[RPBE//rev-vdW-DF2] (CH3)2NNH2 on Ir(111) with 2.5 Me-amd nm⁻² preadsorbed, 1.61 nm² cell, Me-amd: N,N'-dimethylacetamidinate (remark: the same calculation in rev-vdW-DF2 missed its lab check on clean surfaces): adsorption energy (negative if bound) = 0.68 eV
[optB88-vdW//rev-vdW-DF2] AlF3 on Pt(111) (remark: the same calculation in rev-vdW-DF2 missed its lab check): adsorption energy (negative if bound) = -1.07 eV, formation energy (against Al(s), HF(g) and H2(g)) = -5.14 eV
[RPBE-D3//r2SCAN+rVV10] SiH(NMe2)3 adsorbed on 4H-SiC(0001), with one H on each top Si atom, coverage 1.02 per nm², intact (remark: not checked against measurements): adsorption energy (negative if bound) = -0.50 eV
[r2SCAN+rVV10] tricarbonyl(1,3-cyclohexadiene)ruthenium adsorbed on bare Cu(111), coverage 1.14 per nm², intact (remark: this method missed its lab check; partly dissociated, with a bond stretched by over 18%; at best metastable, as a reacted form is lower in r2SCAN+rVV10): adsorption energy (negative if bound) = -1.49 eV